Simulation summary

Tl2Te3 [Cc, no. 9]; r²SCAN+rVV10; electron effective mass m_n* (density of states): 0.98 mₑ; conduction-band effective DOS at 300 K: 2.4e+19 per cm³; spacing of the two lowest CBs: 0.47 eV; m_h*: 0.41 mₑ; valence-band density-of-states effective mass: 0.72 mₑ; effective density of states in the valence band at 300 K: 1.5e+19 per cm³
NaMg3AlMo5O20 [P-1]; r²SCAN; electron effective mass m_n* (density of states): 12 mₑ; conduction-band effective DOS at 300 K: 1.1e+21 per cm³; spacing of the two lowest CBs: 0.00 eV; valence-band density-of-states effective mass: 13 mₑ; effective density of states in the valence band at 300 K: 1.2e+21 per cm³; energy separation ΔE to the next valence band: 0.04 eV
RuCs3Cl6 [C2/m, no. 12]; r²SCAN+rVV10; electron effective mass m_n* (density of states): 6.9 mₑ; conduction-band effective DOS at 300 K: 4.6e+20 per cm³; CB1–CB2 separation within the CBM spin channel: 1.47 eV; energy of the opposite-spin conduction band minimum above the CBM: 1.24 eV; m_h*: 11 mₑ; valence-band density-of-states effective mass: 8.6 mₑ
BaGeV2O8 [P-3]; r²SCAN; electron effective mass m_n* (density of states): 4.5 mₑ; conduction-band effective DOS at 300 K: 2.4e+20 per cm³; spacing of the two lowest CBs: 0.32 eV; m_h*: 3.1 mₑ; valence-band density-of-states effective mass: 12 mₑ; effective density of states in the valence band at 300 K: 1e+21 per cm³
Na2MgHfSe4 [P2/m]; r²SCAN; electron effective mass m_n* (density of states): 1.5 mₑ; conduction-band effective DOS at 300 K: 4.7e+19 per cm³; spacing of the two lowest CBs: 1.35 eV; m_h*: 0.87 mₑ; valence-band density-of-states effective mass: 1.9 mₑ; effective density of states in the valence band at 300 K: 6.4e+19 per cm³
NaAgN2O6 [C2/c, no. 15]; r²SCAN; electron effective mass m_n* (density of states): 2.2 mₑ; conduction-band effective DOS at 300 K: 8.1e+19 per cm³; spacing of the two lowest CBs: 0.65 eV; m_h*: 9.7 mₑ; valence-band density-of-states effective mass: 19 mₑ; effective density of states in the valence band at 300 K: 2.1e+21 per cm³
CdBaAsF [P4/nmm, no. 129]; r²SCAN; electron effective mass m_n* (density of states): 0.37 mₑ; conduction-band effective DOS at 300 K: 5.7e+18 per cm³; spacing of the two lowest CBs: 0.32 eV; m_h*: 0.56 mₑ; valence-band density-of-states effective mass: 2.6 mₑ; effective density of states in the valence band at 300 K: 1.1e+20 per cm³
PuK2Cs2O6 [C2/m, no. 12]; r²SCAN; electron effective mass m_n* (density of states): 45 mₑ; conduction-band effective DOS at 300 K: 7.7e+21 per cm³; spacing of the two lowest CBs: 1.09 eV; m_h*: 4.7 mₑ; valence-band density-of-states effective mass: 9.3 mₑ; effective density of states in the valence band at 300 K: 7.1e+20 per cm³
SnInBiO6 [P4_2nm, no. 102]; r²SCAN; electron effective mass m_n* (density of states): 0.17 mₑ; conduction-band effective DOS at 300 K: 1.7e+18 per cm³; spacing of the two lowest CBs: 2.12 eV; m_h*: 1.8 mₑ; valence-band density-of-states effective mass: 1.7 mₑ; effective density of states in the valence band at 300 K: 5.4e+19 per cm³
NiZnMg2O4 [P2/m, no. 10]; r²SCAN+U; electron effective mass m_n* (density of states): 0.33 mₑ; conduction-band effective DOS at 300 K: 4.7e+18 per cm³; CB1–CB2 separation within the CBM spin channel: 0.23 eV; m_h*: 2.0 mₑ; valence-band density-of-states effective mass: 2.8 mₑ; effective density of states in the valence band at 300 K: 1.2e+20 per cm³
TlICl4 [Fddd]; r²SCAN+rVV10; electron effective mass m_n* (density of states): 2.2 mₑ; conduction-band effective DOS at 300 K: 8.3e+19 per cm³; spacing of the two lowest CBs: 0.00 eV; m_h*: 2.6 mₑ; valence-band density-of-states effective mass: 4.2 mₑ; effective density of states in the valence band at 300 K: 2.1e+20 per cm³
MnCaSrO4 [I4mm, no. 107]; r²SCAN+U; electron effective mass m_n* (density of states): 1.5 mₑ; conduction-band effective DOS at 300 K: 4.8e+19 per cm³; CB1–CB2 separation within the CBM spin channel: 1.02 eV; m_h*: 1.9 mₑ; valence-band density-of-states effective mass: 3.6 mₑ; effective density of states in the valence band at 300 K: 1.7e+20 per cm³